compound & symmetry & system & theory & remark & result \\
\hline
Pt2PdFe & P4/mmm & +1.5% [110] uniaxial strain, lateral dimensions fixed & LDA & - & D(E) averaged from about 0.2 eV below to about 0.2 eV above E_F 1.209 states/eV per atom; average Fermi velocity 2.554 10⁵ m/s; maximum local spin moment 3.099 μB \\
YBaB2O6 & R-3 & - & PBEsol+SOC & - & D(E) averaged from about 0.2 eV below to about 0.2 eV above E_F 0.847 states/eV per atom \\
Fe2MnGd2 & Immm & - & PBEsol+SOC & - & D(E) averaged from about 0.2 eV below to about 0.2 eV above E_F 1.138 states/eV per atom; maximum local spin moment 6.864 μB; largest orbital moment magnitude on any atom 0.022 μB \\
ordered Hf0.5Zr0.5Rh3 & P4/mmm & in the unit cell of HfNbRh6 & GGA-PBEsol & - & D(E) averaged from about 0.2 eV below to about 0.2 eV above E_F 0.827 states/eV per atom \\
CuSn & P6/mmm & - & GGA-PBEsol & - & D(E) averaged from about 0.2 eV below to about 0.2 eV above E_F 0.395 states/eV per atom; E − E(P63/mmc) 98.95 meV atom⁻¹ \\
Ni3Nb & Pm-3m & - & HSE06 & - & D(E) averaged from about 0.2 eV below to about 0.2 eV above E_F 0.764 states/eV per atom; spin polarization ratio near the Fermi energy 93.69 %; maximum local spin moment 0.469 μB \\
Pt4GaSn & P4/mmm & - & HSE06 & doubtful & D(E) averaged from about 0.2 eV below to about 0.2 eV above E_F 0.250 states/eV per atom \\
GaAu2Hf & P4/mmm & - & r2SCAN-L & - & D(E) averaged from about 0.2 eV below to about 0.2 eV above E_F 0.677 states/eV per atom; average Fermi velocity 5.073 10⁵ m/s \\
CdNiNb & F-43m & - & GGA-PBEsol & - & D(E) averaged from about 0.2 eV below to about 0.2 eV above E_F 1.573 states/eV per atom; average Fermi velocity 2.119 10⁵ m/s; C11 206.4 GPa; C12 111.5 GPa; C44 -4.00 GPa; free-carrier plasma energy averaged over all directions 4.134 eV \\
Zr2TiSe4Te2 & C2/m & - & HSE06+D3(BJ) & - & D(E) averaged from about 0.2 eV below to about 0.2 eV above E_F 0.135 states/eV per atom \\
HfCo2Si2 & I4/mmm & -3% (100) biaxial strain & GGA-PBEsol & - & D(E) averaged from about 0.2 eV below to about 0.2 eV above E_F 0.538 states/eV per atom; free-carrier plasma energy averaged over all directions 4.470 eV; ⟨ρλ⟩ (orientational average) 11.37 10⁻¹⁶ Ω m²; strain energy per atom 28.73 meV atom⁻¹; direction-averaged in-plane stress σ_ip (positive for tension) -12.29 GPa \\
rhombohedral MoB2 & - & P = 10 GPa & HSE12s & - & D(E) averaged from about 0.2 eV below to about 0.2 eV above E_F 0.249 states/eV per atom \\
NiBa2SbO6 & Fm-3m & - & r²SCAN & - & D(E) averaged from about 0.2 eV below to about 0.2 eV above E_F 0.166 states/eV per atom \\
ordered Ta0.5Nb0.5Co3 & Fm-3m & +2% (110) biaxial strain & GGA-PBEsol & - & D(E) averaged from about 0.2 eV below to about 0.2 eV above E_F 1.047 states/eV per atom; strain energy per atom 15.19 meV atom⁻¹; direction-averaged in-plane stress σ_ip (positive for tension) 10.14 GPa \\
MoHfSe2Te2 & P-6m2 & - & rVV10 & - & D(E) averaged from about 0.2 eV below to about 0.2 eV above E_F 0.426 states/eV per atom \\
PtMn4Ta & F-43m & - & r²SCAN & doubtful: the average over energy may be far from the value at the Fermi level itself, and can even change the other way & D(E) averaged from about 0.2 eV below to about 0.2 eV above E_F 1.196 states/eV per atom \\